Computed values

formula  system  method  remark  result
a-In-Ga-Zn-O (In:Ga:Zn = 1:2:1) containing an H_i defect  171-atom cell, configuration 2  HSE06 (relaxed in HSE06)  a learned potential made the glass; not checked against measurements; the RPA puts such levels lower in energy  (+1/-1) CTL below the CBM (minimum-energy site for each charge, hydridic H only at -1) -0.76 eV; depth of the thermodynamic transition level ε(+1/-1) below the CBM, using the most stable site for each charge -0.42 eV
O on N's site in free-standing monolayer h-BN  -  r2SCAN+rVV10  the conduction band edge is a weakly bound state; such values missed their lab check  transition level ε(+/0) measured down from the CBM 1.84 eV
peroxide center from intrinsic hole trapping (q = +2) in low-density amorphous InGaZnO4 at 5.24 g/cc  average for sites at the top of the valence band  r2SCAN  a learned potential made the glass; not checked against measurements, and a related check on crystals missed  transition level ε(2+/0) measured down from the CBM 1.65 eV; transition level ε(2+/0) measured from the VBM -0.27 eV
O-site F dopant in amorphous InGaZnO (In/Ga/Zn = 1/4/1)  on O site, pre-defect bond distances to Ga/Zn/In = 1.91/1.92/2.44 Å  r2SCAN  a learned potential made the glass; not checked against measurements; one site in one model  transition level ε(+/-) measured down from the CBM -0.66 eV
O_i defect in amorphous In-Ga oxide, cation ratio In:Ga = 1:5  site whose q = 0 relaxed structure is a peroxide, cation distances 1.85 Å (Ga) and 2.34 Å (Ga) for one O, 1.96 Å (Ga) and 2.18 Å (In) for the other  r2SCAN  a learned potential made the glass; not checked against measurements, and a related check on crystals missed; a single hole may be bound too weakly; one site in one model; includes a lasting rearrangement of the glass  transition level ε(0/-) measured down from the CBM 1.17 eV; transition level ε(-/2-) measured down from the CBM 1.41 eV; transition level ε(0/-) measured from the VBM 0.98 eV; transition level ε(-/2-) measured from the VBM 0.74 eV
substitutional F on the O site in amorphous In-Ga-O (In:Ga = 1:1)  on O site, pre-defect bond distances to Ga/In/In = 1.84/2.02/2.21 Å  HSE06  a learned potential made the glass; not checked against measurements; one site in one model; in a larger cell the conduction band may take its electrons  transition level ε(+/-) measured down from the CBM -0.62 eV
a-In-Ga-Zn-O (In:Ga:Zn = 1:3:6) containing an O_i defect  where, in charge state 0, a peroxide bond joins an O lying 1.92 Å from Ga and 2.23 Å from Zn to an O lying 1.92 and 1.94 Å from two Ga atoms  DD-PBE0  a learned potential made the glass; not checked against measurements, and a related check on crystals missed; a single hole may be bound too weakly; one site in one model; a lower form of another sort isn't counted  transition level ε(0/-) measured down from the CBM 1.13 eV; transition level ε(-/2-) measured down from the CBM 2.27 eV; transition level ε(0/-) measured from the VBM 2.67 eV; transition level ε(-/2-) measured from the VBM 1.53 eV
O_i defect in amorphous In-Ga oxide, cation ratio In:Ga = 2:1  where the defect of charge 0 is a peroxide species, first O coordinated to Ga at 1.86 Å and In at 2.17 Å, second to In at 2.22 and 2.52 Å  r2SCAN  a learned potential made the glass; not checked against measurements, and a related check on crystals missed; a single hole may be bound too weakly; one site in one model; includes a lasting rearrangement of the glass; a lower form of another sort isn't counted  transition level ε(0/-) measured down from the CBM 0.25 eV; transition level ε(0/-) measured from the VBM 1.10 eV
substitutional N on the O site in amorphous Ga-Zn-O (Ga:Zn = 2:1)  at an O site with original Ga–O bond lengths of 1.87, 1.90 and 1.94 Å  HISS  a learned potential made the glass; not checked against measurements, and a related check on crystals missed; one site in one model  transition level ε(+/-) measured down from the CBM 2.23 eV; transition level ε(+/-) measured from the VBM 2.01 eV
substitutional N on the O site in amorphous In-Zn-O (In:Zn = 1:1)  O site originally coordinated by three Zn at 1.97, 1.98 and 2.02 Å and one In at 2.21 Å  HSE06  a learned potential made the glass; not checked against measurements, and a related check on crystals missed; the RPA puts such levels lower in energy; one site in one model  transition level ε(+/-) measured down from the CBM 0.57 eV
molecular O2 at an interstitial site in a-In-Zn-O (In:Zn atomic ratio 1:5)  void-adjacent site average  HISS  a learned potential made the glass; not checked against measurements, and a related check on crystals missed  transition level ε(-/2-) measured down from the CBM 0.80 eV
a-In-Ga-Zn-O (In:Ga:Zn = 3:1:2) containing an H_i defect  168-atom cell, configuration 1  HISS  a learned potential made the glass; not checked against measurements  (+1/-1) CTL below the CBM (minimum-energy site for each charge, hydridic H only at -1) -0.68 eV; depth of the thermodynamic transition level ε(+1/-1) below the CBM, using the most stable site for each charge -0.68 eV